Computed values

| Compound | Symmetry | Functional | Electron effective mass mn* (density of states) [m_e] | Nc at 300 K [cm⁻³] | Energy of the next conduction band above the lowest one [eV] | Hole effective mass [m_e] | mh* (DOS) [m_e] | NV (300 K) [cm⁻³] |
|---|---|---|---|---|---|---|---|---|
| palladium arsenide PdAs2 | C2/c, #15 | r2SCAN | 0.79 | 1.8e+19 | 0.25 | 0.39 | 1.1 | 3.1e+19 |